First-principles data

r²SCAN gives an osmium substitutional on hafnium in monoclinic hafnium(IV) oxide (P21/c, No. 14) (net spin 3 μB at charge +1 and 2 μB at charge 0) (remark: this method missed its lab check) a transition level above valence band (+1/0) of 2.09 eV and a transition level below conduction band (+1/0) of 2.49 eV.

DD-r2SCAN predicts that N on O's site next to interstitial H in cubic Y2O3 (Ia-3) (in its lowest form at each charge) (remark: the pair may not be bound; not checked against measurements) has a transition level above valence band (0/-2) of 5.27 eV, a pressure coefficient of the transition level's height above the valence band (0/-2) of 15 meV/GPa and a pressure coefficient of the transition level's depth below the conduction band (0/-2) of 14 meV/GPa.

dielectric-dependent range-separated hybrid r2SCAN gives S on W's site in free-standing monolayer 2H-WS2 (remark: such values missed their lab check) a transition level above valence band (+1/0) of 0.53 eV, a transition level below conduction band (+1/0) of 2.40 eV, a transition level relative to the vacuum level (+1/0) of -5.90 eV, a transition level above valence band (0/-1) of 1.92 eV, a transition level below conduction band (0/-1) of 1.01 eV and a transition level relative to the vacuum level (0/-1) of -4.51 eV.

r2SCAN+rVV10 on r2SCAN geometries gives an extra Sr atom in hydrogenated amorphous silicon carbonitride (SiCN:H) with 39% H (mean over cells' lowest sites) (remark: not checked against measurements; the glass is a bond-switching model; a charge between them is left out, as it didn't stay on the guest) a transition level above valence band (+2/0) of 1.51 eV.

r²SCAN gives a complex of fluorine in an interstitial position and the vacancy in germanium (net spin 1 μB at charge 0 and 2 μB at charge -1) (remark: the spin is unsure; depends on the cell's size; this method missed its lab check) a transition level above valence band (0/-1) of 0.17 eV and a transition level below conduction band (0/-1) of 0.28 eV.

r2SCAN with HSE06 band edges predicts that fluorine in an interstitial position in orthorhombic tritantalum pentanitride (remark: a lower state may be missing; the guest may have taken a host atom's site) has a transition level above valence band (+3/+1) of 0.81 eV, a transition level below conduction band (+3/+1) of 1.46 eV, a transition level above valence band (+1/-1) of 1.20 eV and a transition level below conduction band (+1/-1) of 1.07 eV.

HSE predicts that manganese in an interstitial position in rutile (titanium(IV) oxide) (remark: a lower state may be missing; less sure for a partly filled d or f shell; the host's gap is unsure; this method missed its lab check) has a transition level above valence band (+4/+3) of 2.05 eV and a transition level below conduction band (+4/+3) of 1.36 eV.

rev-vdW-DF2 predicts that Sn on B's site beside Cl on N's site in free-standing monolayer h-BN (remark: such values missed their lab check) has a transition level above valence band (+1/0) of 0.62 eV, a transition level relative to the vacuum level (+1/0) of -5.35 eV, a transition level above valence band (0/-1) of 2.67 eV and a transition level relative to the vacuum level (0/-1) of -3.30 eV.

r2SCAN+rVV10+SOC gives substitutional Br on the Se site in freestanding InSe monolayer (remark: depends on the cell's size; such values missed their lab check) a transition level above valence band (0/-1) of 1.69 eV, a transition level below conduction band (0/-1) of 0.36 eV and a transition level relative to the vacuum level (0/-1) of -4.55 eV.

DD-RSH-CAM predicts that interstitial As in β-Ga2O3 (C2/m) (remark: a lower state may be missing; an unsure finite-size correction; the host's gap may be too wide; this method missed its lab check) has a transition level above valence band (+5/+3) of 3.17 eV and a transition level below conduction band (+5/+3) of 2.58 eV.

r²SCAN gives a cobalt substitutional on zirconium in monoclinic zirconium(IV) oxide (P21/c, No. 14) (net spin 4 μB at charge -1 and 3 μB at charge -2) (remark: this method missed its lab check) a transition level above valence band (-1/-2) of 1.74 eV and a transition level below conduction band (-1/-2) of 2.41 eV.

DD-RSH-CAM + a hydrogenic model with r2SCAN's band mass predicts that Be on Ga's site in zinc-blende GaAs (F-43m) (remark: spin-orbit coupling matters here, and is left out; this method missed its lab check) has a transition level above valence band (0/-1) of 0.03 eV and a transition level below conduction band (0/-1) of 1.54 eV. Experimentally, GaAs (F-43m) has a defect level above the valence band of 0.028 eV (for Be, shallow acceptor) and a defect level above the valence band of 29 meV (for Be, shallow acceptor).

G0W0@r2SCAN + r2SCAN relaxation energies predicts that a palladium substitutional on silicon in sinoite (disilicon dinitride oxide) (remark: less sure for a partly filled d or f shell; the host's gap may be too narrow; a doubtful quasiparticle; not converged with the cell's size; not checked against measurements) has a transition level above valence band (+1/0) of 1.49 eV.

HSE predicts that an arsenic substitutional on nitrogen in ordered Sc0.125Al0.875N (Cm, No. 8) (an ordered alloy, on the 2a site with 4 Al neighbours at a mean 1.94 Å) (remark: an unsure finite-size correction; the carriers may be the host's own; a charge may not be stable; the host's gap may be too narrow) has a transition level above valence band (+6/+2) of 0.59 eV and a transition level below conduction band (+6/+2) of 4.79 eV.

G0W0@r2SCAN + r2SCAN relaxation energies predicts that boron in an interstitial position in zinc monoselenide (remark: a lower state may be missing; the host's gap may be too narrow; not converged with the cell's size; not checked against measurements) has a transition level above valence band (+1/0) of 2.06 eV and a transition level above valence band (0/-1) of 2.46 eV.

DD-RSH-CAM gives a tungsten substitutional on niobium in ferroelectric lithium metaniobate (R3c, No. 161) (remark: spin-orbit coupling matters here, and is left out; less sure for a partly filled d or f shell; a charge may not be stable) a transition level above valence band (+1/0) of 4.91 eV, a transition level below conduction band (+1/0) of 1.39 eV, a transition level above valence band (0/-1) of 5.10 eV and a transition level below conduction band (0/-1) of 1.19 eV.

HSE predicts that interstitial W in 3R-MoS2 (R3m) (remark: a lower state may be missing; spin-orbit coupling matters here, and is left out; less sure for a partly filled d or f shell; this method missed its lab check) has a transition level above valence band (+2/+1) of 0.61 eV, a transition level below conduction band (+2/+1) of 0.73 eV, a transition level above valence band (+1/0) of 1.01 eV and a transition level below conduction band (+1/0) of 0.33 eV.

DD-r2SCAN gives a complex of hydrogen in an interstitial position and a nitrogen substitutional on oxygen in magnesium monoxide (in its lowest form at each charge) (remark: not checked against measurements) a transition level above valence band (+1/0) of 1.87 eV, a pressure coefficient of the transition level's height above the valence band (+1/0) of -8 meV/GPa and a pressure coefficient of the transition level's depth below the conduction band (+1/0) of 72 meV/GPa.

r2SCAN+rVV10 on r2SCAN geometries gives lead interstitial in amorphous Al2O3 (mean over cells' lowest sites) (remark: not checked against measurements; a learned potential made the glass; inside a band) a transition level above valence band (+4/+2) of -0.40 eV.

r2SCAN with HSE06 band edges predicts that a tungsten substitutional on carbon in 4H-carborundum (on the 2b site with 4 Si neighbours at a mean 1.88 Å) (remark: spin-orbit coupling matters here, and is left out; less sure for a partly filled d or f shell; an unsure finite-size correction; the host's gap may be too narrow) has a transition level above valence band (+3/+2) of 0.75 eV and a transition level below conduction band (+3/+2) of 2.39 eV.

r2SCAN with HSE06 band edges + a polaron self-interaction correction gives Bi on Pb's site in Pb2ZrTiO6 (R3m) (on the 3a site with 9 O neighbours at a mean 2.77 Å) (remark: spin-orbit coupling matters here, and is left out; a lower state may be missing; the carriers may be the host's own; a charge may not be stable; the host's gap is unsure; this method missed its lab check) a transition level above valence band (0/-1) of 3.51 eV and a transition level below conduction band (0/-1) of 0.37 eV.

HISS predicts that a rhenium substitutional on gallium in gallium mononitride (net spin 1 μB at charge +1 and 0 μB at charge 0) (remark: this method missed its lab check) has a transition level above valence band (+1/0) of 3.19 eV and a transition level below conduction band (+1/0) of 0.86 eV.

HSE gives Mg on Li's site in ferroelectric LiTaO3 (R3c) (remark: a less sure level; may be too deep; the host's gap is unsure; this method missed its lab check) a transition level above valence band (+1/0) of 5.25 eV and a transition level below conduction band (+1/0) of 0.24 eV.

r2SCAN+rVV10 predicts that Cu on Hf's site in free-standing monolayer 1T-HfS2 (remark: such values missed their lab check) has a transition level above valence band (+1/0) of 0.08 eV, a transition level below conduction band (+1/0) of 1.55 eV, a transition level relative to the vacuum level (+1/0) of -6.63 eV, a transition level above valence band (0/-1) of 0.31 eV, a transition level below conduction band (0/-1) of 1.31 eV and a transition level relative to the vacuum level (0/-1) of -6.40 eV.